- VCr2MgB4 in Pmmm: SevenNet-l3i5 (machine-learned potential) (remark: without LO-TO splitting) top zone-centre optical mode 912 cm⁻¹
- CoPt in R-3m, under 9 GPa: r²SCAN-L net magnetization 1.05 Bohr magnetons per atom [observed: CoPt (tetragonal, P4/mmm) at ambient pressure: saturation moment per atom 1.18 μB (low temperature)]
- LaPt2As in I-42d: DFT (PBEsol) cell volume per atom 23.9 A^3/atom
- Li5MnPt6 in Immm, at the lattice parameters of Mg5MnPt6: PBEsol+DMFT calculated E_gap 0.00 eV
- MnCu14Sn in P4/mmm, at the lattice parameters of MnNi14Sn: r2SCAN meta-GGA near-Fermi-level density of states (DOS, window half-width ≈ 0.4 eV) 0.298 states/eV per atom, spin polarisation near the Fermi level -10.36 %, maximum spin magnetic moment on a single atom 3.950 Bohr magnetons
- Ba2NiF6 in P-3m1: DFT (PBEsol) (remark: doubtful) electron band mass 4.55 mₑ
- In7P4As3 in R3m, R3m-ordered, unlike-pair fraction 43%: MS0 cell volume per atom 27.0 A^3/atom
- sodium zinc antimonide in P4/nmm, (001)-plane biaxial strain: +3%: r2SCAN meta-GGA strain perpendicular to the (001) plane -2.013 %
- Sc4RhPt2Pd in R-3m: MACE-MPA-0 (machine-learned potential) lowest optical phonon frequency at Γ (imaginary shown as negative) 61.24 cm⁻¹
- Sc3VRu4 in R-3m, +0.75% biaxial strain in the (0001) plane: PET-OMat-S (machine-learned potential) E(ε) − E(0) 1.155 meV/atom, mean in-plane normal stress in the tension-positive convention 1.564 GPa
- Fe2RuNi2Cu in C2, parallel (FM) spin order: HSEsol (remark: doubtful: the run may have ended in a false, metastable or unconverged electronic or spin state) net magnetization 1.19 Bohr magnetons per atom
- ZnNi5 in P6/mmm: DFT-LDA (remark: doubtful: it includes the strain energy of another functional's geometry) energy relative to the Cmmm phase 265.8 meV/atom
- VCoSb in F-43m, spins up-up-down-down: rVV10 net magnetization 0.00 Bohr magnetons per atom [observed: VCoSb (C1_b half-Heusler, F-43m): saturation moment per atom 0.06 μB]
- CuPt-ordered InGaP2 in R3m, R3m-ordered, unlike-pair fraction 50%: PET-MAD-S 1.6+D3(BJ) (machine-learned potential) E − E(R3m order, 25% unlike pairs) 2.007 meV/atom
- MgZrPd in P-62m: SevenNet-l3i5 (machine-learned potential) (remark: without LO-TO splitting) top zone-centre optical mode 270 cm⁻¹
- Mg2Fe10As3P in C2: MACE-MPA-0 (machine-learned potential) (remark: doubtful: it relaxed to a cell whose proportions differ from the given one's by over 8%) formation energy per atom -0.09 eV atom⁻¹
- C6H14N8NiO2 in P21/c, at 8 GPa: rev-vdW-DF2 calculated E_gap 1.08 eV
- K2In2S3Te in C2, (010) plane strained biaxially by +2%, remaining dimensions unchanged: MGGAC calculated E_gap 2.90 eV
- Cd2Al2S2Se3 in P-3m1: DFT-LDA calculated direct gap E_g,dir 0.700 eV
- Pt3Ge in I4/mcm, at 3 GPa: DFT (PBEsol) cell volume per atom 14.8 A^3/atom
- CsVN2 in Fd-3m: HSE06 hybrid DFT Poisson's ratio (Voigt–Reuss–Hill average) 0.310, isotropic aggregate V_P 6.193 km s⁻¹, v_t (polycrystal) 3.250 km s⁻¹, θ_D from the mean sound velocity 415.0 K
- Li2CaPbCl6 in R3: HSE06 hybrid DFT calculated direct gap E_g,dir 5.277 eV
- PbSi6C3Ge4 in Imm2: mTASK calculated E_gap 0.00 eV
- Pd4Ag in R-3m, +1% uniaxial deformation along [11-20]: EAM (force field) cell volume per atom 15.2 A^3/atom
- W2Mo2CrC5 in Amm2: DFT (PBEsol) near-Fermi-level density of states (DOS, window half-width ≈ 0.2 eV) 0.209 states/eV per atom
- Ba3SrCu4O8 in Cm, (010)-plane biaxial strain: +3%: DFT (PBEsol) mean in-plane normal stress in the tension-positive convention 4.773 GPa
- Mo4IrRhCu2 in P4/mmm, (001)-plane biaxial strain: -4.5%: GAM cell volume per atom 13.7 A^3/atom
- Ta5W4Co in P4/mmm: HSE06 hybrid DFT cell volume per atom 16.3 A^3/atom
- Ga3AlSe3S in P3m1, under 4.5 GPa: r²SCAN+rVV10 optical transition energy (median) 5.508 eV
- NbCrPt14 in P-1: HSE12s calculated E_gap 0.00 eV
- Zr6CN5 in C2/m, +1% uniaxial deformation along [010]: revTPSS calculated E_gap 0.00 eV
- C10H6Se2 in P-1: HSE06+D3 lattice constant a 5.727 angstrom, unit cell dimension b 7.958 angstrom, cell length c 10.01 angstrom, ρ_calc 2.143 g cm⁻³, average nearest-neighbor distance ⟨d_NN⟩ 1.237 angstrom